First-principles data

With ωB97M-V/SMD//B3LYP-D4, we obtain for aqueous Si–O scission in a Si(OH)F2-OSiH3 cluster used to model SiO2 (H2O as the attacking species, H2PO4⁻ as the assisting anion) (plus 3 explicit H2O, etchant conc. 1 M, proceeding associatively) (remark: this method missed its lab check; in ωB97M-V/SMD it lies below a neighboring minimum, so is no barrier from that side) a free energy of the H-transfer transition state TS3 relative to the isolated reactants at 25 °C of 30.3 kJ/mol.